DFT results

PBEsol on HSE06 geometries run on GaP, V_Ga-N_P complex, charge -2, spin 1/2, about C1 symmetry, nucleus: P with 3 Ga at 2.33 to 2.37 Å, 3.44 Å from the atom with the most spin (remark: the isotropic part lacks core polarization; in a test radical the isotropic part was over 25% off the all-electron value) finished: ³¹P Fermi contact hyperfine constant = 375 MHz, ³¹P dipolar HFC A_dip (A∥ = A_iso + 2A_dip) = 77.1 MHz
PBEsol on HSE06 geometries run on zinc-blende InP (F-43m), Sn on In's site next to a vacancy of P, charge +1, spin 1/2, about Cs symmetry, nucleus: P with 3 In at 2.57 Å and 1 Sn at 2.61 Å, 4.83 Å from the atom with the most spin (remark: this charge is never the stable one; the isotropic part lacks core polarization; in a test radical the isotropic part was over 25% off the all-electron value) finished: ³¹P Fermi contact hyperfine constant = 81.6 MHz, ³¹P dipolar HFC A_dip (A∥ = A_iso + 2A_dip) = 8.66 MHz